With r2SCAN+D3(BJ), we obtain for NbTeSe4 (space group C2/c, no. 15) an electronic density of states near the Fermi level (within about 0.4 eV) of 0.483 states/eV per atom and a maximum zone-centre vibrational frequency of the computational cell of 266.2 cm⁻¹. With DFT (PBEsol), we obtain for Lu6Pb3O2 (space group I4/mmm) (on the lattice of La6Pb3O2) (remark: doubtful: a control may not isolate what it is meant to, or may not be quite as described) an electronic density of states near the Fermi level (within about 0.4 eV) of 0.566 states/eV per atom. Calculations on SnLa4S3 (space group I4/mmm, no. 139) with rev-vdW-DF2 yield an electronic density of states near the Fermi level (within about 0.4 eV) of 0.400 states/eV per atom. Calculations on Al9Mo2Ti (space group Fmmm, no. 69) with WC yield an electronic density of states near the Fermi level (within about 0.4 eV) of 0.383 states/eV per atom.